DFT results

Q: What does r²SCAN give for ZrHf$_{3}$N$_{2}$ [#164]?
A: The states at the Fermi level is 0.72 per eV per atom.

Task: estimate the r²SCAN result for PtPd$_{2}$Co [#99].
Answer: states at the Fermi level 0.87 per eV per atom

Task: estimate the r²SCAN result for ScPt2Ga [Cmcm].
Answer: states at the Fermi level 0.47 per eV per atom

Q: What does r²SCAN give for Ba3In8Al3 [C2/m]?
A: The states at the Fermi level is 0.41 per eV per atom.

Q: What does r²SCAN give for Ga$_{3}$ZnNi$_{4}$Ca$_{2}$ [#115]?
A: The states at the Fermi level is 0.51 per eV per atom.

Q: What does r²SCAN give for ZnRuLa$_{2}$C [#123]?
A: The states at the Fermi level is 0.45 per eV per atom.

Task: estimate the r²SCAN+rVV10 result for Bi$_{3}$Sn$_{2}$Ca$_{2}$ [#12].
Answer: states at the Fermi level 0.24 per eV per atom

Task: estimate the r²SCAN result for FeSc$_{3}$Ca [#221].
Answer: states at the Fermi level 0.74 per eV per atom

Task: estimate the r²SCAN result for In$_{2}$PdMg$_{7}$ [#15].
Answer: states at the Fermi level 0.35 per eV per atom

Task: estimate the r²SCAN result for Zn$_{2}$ScCa [#123].
Answer: states at the Fermi level 0.59 per eV per atom

Task: estimate the r²SCAN result for Ag$_{5}$Cl$_{5}$F$_{2}$ [#12].
Answer: states at the Fermi level 0.37 per eV per atom

Q: What does r²SCAN+rVV10 give for Ca$_{4}$Sb$_{3}$ [#220]?
A: The states at the Fermi level is 0.74 per eV per atom.